{"formula": "the aqueous cleavage of the Si-O bond of Si(OSiH3)F2-OSiH3 (a cluster model of SiO2) by acid hydrolysis with H3O⁺", "case": "3 further explicit waters, etchant at 1 mol/L, associative path", "xc": "ωB97M-V/C-PCM//B3LYP-D4", "remark": "this method missed its lab check; probably too high, as the hydronium must stay beside the bond", "Gibbs energy barrier at 25 °C (largest rise from the reactants or any minimum reached first) [kJ/mol]": 90.2, "log10 of the Eyring rate per bond in s⁻¹ (25 °C, 1 mol/L of etchant)": -3.0}
{"formula": "gas-phase reaction CH3CH(CH3)CHC(CH3)CH3 → CH3CHCHC(CH3)CH3 + CH3", "xc": "r²SCAN+rVV10//PBE0-D3(BJ)", "reaction enthalpy at 298 K [kJ/mol]": 259.8}
{"formula": "nickel monosilicide", "sg": "Pnma, #62", "case": "freestanding 1.67 nm thick membrane with (001) surface orientation, made, slab of 24 atomic planes cleaved to leave Si 0.59 Å above the underlying Ni plane on each face, conduction along [100] at 300 K", "xc": "RPBE on rescaled r²SCAN geometries", "remark": "not checked against measurements; a slightly lower magnetic state may exist", "ballistic conductance per width (Fermi level shifted by -0.2 eV) [G₀/nm]": 9.90, "ballistic conductance per width (Fermi level shifted by -0.1 eV) [G₀/nm]": 10.3, "ballistic conductance per width (Fermi level shifted by +0.1 eV) [G₀/nm]": 10.0, "ballistic conductance per width (Fermi level shifted by +0.2 eV) [G₀/nm]": 11.7}
{"formula": "a-Al2O3 (7.2 OH/nm²)", "case": "reaction [C5H7O2]* + Mo(C6H6)2 → [C5H7O2]Mo(C6H6)* + C6H6 at a full inhibitor layer of acetylacetone (enol) (bound by Hacac + OH* → C5H7O2* + H2O; 3.6 per nm²), supercell area of 1.11 nm²", "xc": "optB88-vdW//r²SCAN+rVV10", "remark": "not checked against measurements; a structure isn't fully relaxed; one patch of a glass that a learned potential made; the slab has a lower form", "reaction energy (from the separated reactants to the separated products) [eV]": 1.05}
{"formula": "chlorine-terminated Si0.5Ge0.5 (100) in the 2×1 reconstruction with singly capped dimer atoms", "case": "recoil ejection of SiCl from the surface, kick along the outward normal to the group SiCl as a whole, which has 1 Si-Si and 2 Si-Ge bonds to the surface and whose Si lies 2.05 Å below the highest atom, 1.22 nm² cell at 0 K, one trajectory after a recoil of 7.958 eV", "xc": "r²SCAN molecular dynamics", "force pulling the SiCl back (at 125.78 fs) [eV/Å]": 0.52, "force pulling the SiCl back (at 156.07 fs) [eV/Å]": 0.38, "force pulling the SiCl back (at 190.86 fs) [eV/Å]": 0.20}
{"formula": "a-InGaZnO (In:Ga:Zn = 2:2:1)", "case": "O atom (bonded to 1 In and 2 Ga; 2.98 Å from the defect) at interstitial H (charge -1; as a hydroxyl; nearest metals Zn at 2.3 Å, Ga at 2.4 Å, Ga at 2.4 Å, In at 2.8 Å and In at 2.9 Å)", "xc": "r²SCAN", "remark": "such values missed their lab check; a learned potential made the glass; it may ionize in a larger cell; metals trap two of the electrons, and in HSE06 such forms are almost never as stable as charge +1", "quadrupole coupling C_Q of ¹⁷O [MHz]": 5.49, "field-gradient asymmetry η": 0.74}
{"formula": "hafnium mononitride", "sg": "Fm-3m, #225", "case": "migration of the Hf vacancy, host-atom diffusion", "xc": "PBEsol on r²SCAN geometries", "remark": "not checked against measurements; activation energies built on it missed their lab check", "migration barrier (in all three dimensions) [eV]": 4.90}
{"formula": "gas-phase reaction ZnCl(OSiH3) → Zn(OSiH3) + Cl", "xc": "r²SCAN-D4//PBE0-D3(BJ)", "bond dissociation enthalpy at 298 K [kJ/mol]": 431.3}
{"formula": "clean (100) surface of TiN", "case": "reaction Ru(dmbd)(CO)3 → Ru(dmbd)(CO)2* + CO* (Ru(dmbd)(CO)3 = tricarbonyl(2,3-dimethylbutadiene)ruthenium) at a full inhibitor layer of trimethoxy(propyl)silane (bound by Si(nPr)(OMe)3 → SiC5H13O2* + CH3O*; 1.7 per nm²), supercell area of 1.78 nm²", "xc": "optB88-vdW//r²SCAN+rVV10", "remark": "not checked against measurements", "reaction energy (from the separated reactants to the adsorbed products) [eV]": 0.03}
{"formula": "Mo", "sg": "Im-3m", "case": "Bi on Mo's site at the 1/2⟨111⟩ screw dislocation, Burgers vector 1/2⟨111⟩, line along ⟨111⟩, one defect per 8.1 Å of line", "xc": "GGA-PBEsol", "distance from Bi to its nearest atom (in the bulk) [Å]": 2.79, "Löwdin charge of Bi (in the bulk) [e]": -0.02}
{"formula": "neutral Be atom interacting with a neutral Pt atom in vacuum", "case": "zero of energy at infinitely separated atoms, lowest electronic state obtained", "xc": "scalar-relativistic r²SCAN", "remark": "not checked against measurements", "interaction energy (0.45 Å apart) [eV]": 683.0, "interaction energy (0.5 Å apart) [eV]": 498.7, "interaction energy (0.6 Å apart) [eV]": 280.8}
{"formula": "aminated monoclinic HfO2(001), with 3.8 bridging NH2 and 3.8 bridging OH per nm²", "case": "band of the twist of NH2 bonded to two Hf (mixed with the wag of NH2 bonded to two Hf; 4 modes per cell), simulation cell of 1.1 nm²", "xc": "r²SCAN+rVV10", "remark": "such values missed their lab check in r2SCAN+rVV10", "harmonic wavenumber of the band's lowest mode [cm-1]": 683, "harmonic wavenumber of the band's highest mode [cm-1]": 692}
{"formula": "a-SiO2 (4.1 OH/nm²)", "case": "reaction O-[C3H9Si]* + Ru(dmpd)2 → O-Ru(dmpd)* + [C3H9Si]dmpd (Ru(dmpd)2 = bis(2,4-dimethylpentadienyl)ruthenium) at a full inhibitor layer of (dimethylamino)trimethylsilane (bound by SiMe3(NMe2) + H* → SiC3H9* + C2H7N; 2.8 per nm²), 1.45 nm² periodic slab, gas held at 10 Pa", "xc": "transition-state theory on HSE06-D3(BJ)//r²SCAN+rVV10", "remark": "not checked against measurements; from a constrained structure, not a true saddle; one patch of a glass that a learned potential made; the final products' energy is unknown; the slab has a lower form; with estimated vibrations", "log10 of the net rate per site in s⁻¹, ignoring competing reactions (150 °C)": -53.1, "log10 of the net rate per site in s⁻¹, ignoring competing reactions (250 °C)": -43.3, "log10 of the net rate per site in s⁻¹, ignoring competing reactions (350 °C)": -36.6}
{"formula": "the reaction cyclo[CH(SiCl3)CHCHCHCH]* → cyclo[CH(SiCl2)CHCHCHCH]* + Cl* on Ni-terminated δ-Ni2Si(100) (axes b < a < c)", "xc": "optB88-vdW//rev-vdW-DF2", "remark": "the same calculation in rev-vdW-DF2 missed its lab check; the barrier may be too low, as DFT didn't follow the whole path", "activation barrier from the adsorbed reactant [eV]": 1.27, "energy of the transition state relative to the gas-phase reactant [eV]": -0.91}
{"formula": "bare W(110)", "case": "ordered monolayer of the carboxylic acid C19H38O2 (R-COOH → RCOO* + ½ H2, R = octadecyl)", "xc": "rev-vdW-DF2", "remark": "not checked against measurements; a small difference, which magnifies errors", "reaction energy per added molecule (on going from 4.04 to 4.72 per nm², negative if favourable) [eV]": -4.1}
{"formula": "a-InGaZnO (In:Ga:Zn = 3:1:2)", "case": "O atom (neighbours Ga at 1.88 Å (which has 5 O), In at 2.15 Å (6 O), In at 2.18 Å (5 O); 3.52 Å from the defect) at interstitial H (charge -1; as H on metal; nearest metals Zn at 1.8 Å, In at 1.9 Å, Zn at 2.5 Å, In at 2.7 Å and Ga at 3.3 Å)", "xc": "r²SCAN ΔSCF", "remark": "not checked against measurements; a learned potential made the glass; usually not the lowest form at this charge; includes a lasting rearrangement of the glass; without the cell's charged background, about 0.2 eV higher per unit of positive charge", "core-level O 1s binding-energy shift (relative to its element's mean in the defect-free film) [eV]": -0.27}